Calculated properties

interstitial B at the coincidence interface of tetragonal WSi2(110) with N-terminated TiN(111), one solute atom per 0.71 nm², matched at 4:9 surface cells, rotated by 0.2°, TiN strained by 1.2% and 0.4% / RPBE (remark: the same calculation in r2SCAN missed its lab check; an idealized interface, with no sites tried inside the TiN; the fracture surfaces are metastable) / effect of solute on work of separation, per solute atom, Rice-Wang (positive = cohesion-enhancing, negative = embrittling), TiN-side fracture surface carrying the solute -1.59 eV
amorphous oxide of In and Zn in the atomic ratio 2:1, In atom (bonded to 5 O; 3.09 Å from the defect) at an O vacancy holding one H (charge +1; as H on metal; the missing O was bonded to 3 In and 1 Zn; nearest metals In at 1.9 Å, In at 2.3 Å, In at 2.3 Å, Zn at 2.7 Å and In at 3.3 Å) / r²SCAN (remark: such values missed their lab check, which had only other elements; a learned potential made the glass) / ¹¹⁵In NMR quadrupolar coupling parameter C_Q 166 MHz / electric field gradient asymmetry parameter 0.35
amorphous oxide of Ga and Zn in the atomic ratio 1:2, Zn atom (bonded to 4 O; 3.74 Å from the defect) at an O vacancy (charge 0; the missing O was bonded to 1 Ga and 2 Zn; nearest metals Ga at 1.5 Å, Zn at 1.5 Å, Zn at 2.1 Å, Ga at 3.2 Å and Zn at 3.4 Å) / r²SCAN (remark: not checked against measurements; a learned potential made the glass; with the core hole its sign may differ) / initial-state Zn 1s core-level binding energy shift relative to the Zn average in the defect-free film 0.04 eV / Zn 1s binding energy shift without final-state effects, relative to the same atom in the absence of the defect -0.05 eV
adsorbed W monomer on fully F-capped Si(111) (one F per topmost Si) / r2SCAN+rVV10 (remark: this method missed its lab check on metal adatoms; a lower site may have been missed; the adatom is metastable, as it's lower once it enters or rearranges the surface; an idealized termination) / atomic adsorption energy with respect to the isolated atom (negative means binding) -3.430 eV
bare cubic TaN(100), distorted, Zr atom (bonded to 3 N and 5 C, and to N of the surface) of intact adsorbed ZrCp(NMe2)3, coverage 0.65 per nm² / r2SCAN ΔSCF on r2SCAN+rVV10 geometries (remark: not checked against measurements; the thin slab distorts; the surface is metastable, as it has a lower form; the slab is probably too thin, so it may be 0.4 eV off; less sure for a transition metal in a compound) / core-level Zr 3d5/2 binding-energy shift (relative to Zr bonded to 3 N and 5 C in gaseous ZrCp(NMe2)3, after adding the adsorbate-free surface's work function) -1.64 eV / initial-state part of the Zr 3d5/2 shift (relative to Zr bonded to 3 N and 5 C in gaseous ZrCp(NMe2)3, after adding the adsorbate-free surface's work function) 1.63 eV / final-state (screening) part of the Zr 3d5/2 shift (relative to Zr bonded to 3 N and 5 C in gaseous ZrCp(NMe2)3, after adding the adsorbate-free surface's work function) -3.27 eV
4H-SiC [P63mc], interstitial Si, 4H polytype, charge +1, spin 1/2, about C1 symmetry, nucleus: Si with 4 C at 1.82 to 2.02 Å and 1 Si at 2.36 Å, with the most spin / DD-PBE0 on HSE06 geometries (remark: this charge is never the stable one; probably depends on the cell's size; sensitive to the k-mesh; rough, as it's sensitive to the k-mesh; the isotropic part lacks core polarization) / Si-29 contact hyperfine constant -25.9 MHz / ²⁹Si anisotropic hyperfine parameter b (with A∥ = a + 2b) -5.85 MHz
rutile GeO$_{2}$ [P4$_{2}$/mnm], Ag$_{Ge}$ center, net spin 1 μB at charge 0 and 2 μB at charge -1 / r²SCAN / mass-weighted displacement ΔQ between charge states 0 and -1 1.02 amu^½ Å / peak atomic displacement for the 0/-1 charge-state pair 0.08 Å
NbSi2 [P6222], W on Nb's site, rich limits set by the pure elements or spontaneous vacancies, ignoring other compounds / RPBE on r2SCAN geometries (remark: not checked against measurements) / dissolution energy of W from bulk W (Nb-rich) 0.83 eV / dissolution energy of W from bulk W (Si-rich) -0.75 eV
zinc blende GaAs [F-43m], Fe$_{i}$ center, net spin 4 μB at charge +2 and 3 μB at charge +1, in a metastable form at charge +1 / HSE06 (remark: such energies were too low in their lab check) / classical (Franck-Condon) emission energy for radiative electron capture at charge +2 0.86 eV / vertical optical transition energy for electron ionization at q = +1 1.16 eV / E$_{em}$ for hole capture at q = +1 (vertical, if radiative) 0.20 eV / vertical valence-band-to-defect transition energy, initial charge +2 0.49 eV
gas-phase Ti(N(CH$_{3}$)$_{2}$)4 + H$_{2}$O$_{2}$ → Ti(N(CH$_{3}$)$_{2}$)3(OOH) + HN(CH$_{3}$)$_{2}$ / transition-state theory with Eckart tunneling on ωB97M-V//ωB97X-D3(BJ) (remark: this method missed its lab check on rates; part of the path wasn't followed, so the barrier may be higher; overstated, as the saddle lies below the reactants) / base-10 logarithm of the high-pressure-limit probability of reaction per collision at 100 °C -3.5 / base-10 logarithm of the high-pressure-limit probability of reaction per collision at 200 °C -4.0 / base-10 logarithm of the high-pressure-limit probability of reaction per collision at 300 °C -4.3 / base-10 logarithm of the high-pressure-limit probability of reaction per collision at 400 °C -4.5
B1 MgO, (N$_{O}$ + Sc$_{Mg}$) complex, in its lowest form at each charge / DD-r2SCAN (remark: not checked against measurements) / P$_{min}$ (q = 0), lowest principal value of the elastic dipole tensor P$_{ij}$ (P > 0 for expansion) 7.9 eV / second-largest principal component of the elastic dipole tensor for charge state 0 (positive if the defect expands the lattice) 7.9 eV / largest eigenvalue of the defect force-dipole tensor at charge 0 (positive when the defect expands the lattice) 8.4 eV
amorphous SiO$_{2}$ with a surface OH density of 4.1 nm⁻², band of the bend of OH bonded to Si (mixed with the Si-O stretch of OH bonded to Si; motion of the slab's own bonds; the highest in wavenumber of 3 such; one mode per cell) at the reacting site before the step O-H* + O-MoOCl3* → (O)2MoOCl2* + HCl (earlier: MoOCl4 binds at O-H and loses Cl as HCl), 1.5 nm² cell / rev-vdW-DF2 (remark: not checked against measurements; one small patch, and a learned potential made the glass) / surface-normal component of the infrared intensity per cell 17 km/mol
gaseous SiF2Br2, name: dibromodifluorosilane / G0W0@ωB97X-D3(BJ)//ωB97X-D3(BJ) (remark: not checked against measurements) / BE of occupied level 12 (levels counted from the highest, degeneracies grouped) 24.9 eV / BE of occupied level 13 (levels counted from the highest, degeneracies grouped) 25.5 eV / BE of occupied level 14 (levels counted from the highest, degeneracies grouped) 38.3 eV
bare monoclinic ZrO2(-111), Cl atom (bonded to Si, and to Zr of the surface; one of 2 alike) of intact adsorbed SiCl4, coverage 0.75 per nm² / PBEsol ΔSCF on r2SCAN+rVV10 geometries (remark: not checked against measurements; at best metastable, as a reacted form is lower) / Cl 2p3/2 binding energy shift relative to Cl bonded to Si in gas-phase SiCl$_{4}$ -2.42 eV
HfO$_{2}$ [Pca2$_{1}$], Sr$_{Hf}$ center, charge -1, spin 1/2, about C1 symmetry, nucleus: Hf with 7 O at 2.04 to 2.25 Å, 3.11 Å from the atom with the most spin / r2SCAN on HSE06 geometries (remark: this charge is never the stable one; the electron may be partly the host's own; the isotropic part lacks core polarization) / isotropic hyperfine coupling constant of ¹⁷⁷Hf -6.51 MHz / ¹⁷⁷Hf dipolar HFC A$_{dip}$ (A∥ = A$_{iso}$ + 2A_dip) -0.29 MHz
amorphous oxide with a metal composition of In:Ga:Zn = 2:1:2, hydroxyl's O at interstitial H (charge -1; with two electrons trapped on metals) / LAK ΔSCF on r2SCAN geometries (remark: a learned potential made the glass; without the cell's charged background, about 0.2 eV higher per unit of positive charge; most sites may ionize in a larger cell; some sites aren't minima in HSE06; most sites include a lasting rearrangement of the glass; most sites are probably less stable than at charge +1) / mean O 1s binding energy of 30 sites minus that of all O atoms in the defect-free film 1.05 eV / ΔBE(O 1s) relative to the O mean in the defect-free film (min of 30 sites) 0.09 eV / XPS binding-energy shift of O 1s from the oxygen average in the defect-free film (highest value among 30 sites) 1.86 eV / mean O 1s core-level binding-energy shift over the 3 sites bonded to 2 In (relative to the O mean in the defect-free film) 1.04 eV / O 1s core-level binding energy shift relative to the O average in the defect-free film, averaged over the 3 sites bonded to 2 In and 1 Ga 1.50 eV / O 1s core-level binding energy shift relative to the O average in the defect-free film, averaged over the 7 sites bonded to 2 In and 1 Zn 0.87 eV